1. substitutional Cl at the Ir site of the Σ5 (310)[001] symmetric tilt grain boundary in CsCl-type IrAl, one solute atom per 0.85 nm²: RPBE (remark: not checked against measurements) minimum segregation energy over all sites, relative to a substitutional site in bulk IrAl (negative if bound) -1.94 eV